Q: What does DFT-HSE06 give for orthorhombic BiPO₄ [Cmcm, no. 63]?
A: The cell parameter a is 6.999 Å, the unit-cell parameter b is 6.448 Å, the c-axis length is 7.246 Å, the ρ_calc is 6.174 g/cm3 and the ⟨dNN⟩ is 1.671 Å.
Experimentally, BiPO4 (P21/m) has a density of 6.323 g/cm³.

Task: estimate the LAK result for cubic NbMnRuIr [F-43m, no. 216].
Answer: density of states within about 0.2 eV of the Fermi energy 0.156 states/eV per atom, average Fermi velocity 5.224 10⁵ m/s, electron spin polarization in an energy window around EF 3.23 % and maximum site-projected spin moment 3.976 μ_B